Computed values

compound	space group	case	theory	result
V2ZnN	P63/mmc	-	PBEsol	bulk modulus B 184 GPa
(110)-oriented Hf$_4$VN$_4$ surface	I4/m	film thickness 19.5 Å	PBEsol	mean density of states in a window of roughly ±0.2 eV centred on E$_F$ 0.447 states/eV per atom
Zr6TeSSe10	P1	-	r²SCAN+rVV10	conduction-band effective mass 0.50 m_0
(010)-oriented Ba$_2$YS$_3$ surface	C2/m	film thickness 18.9 Å	SG4	E$_{vac}$ − E$_F$ 2.41 eV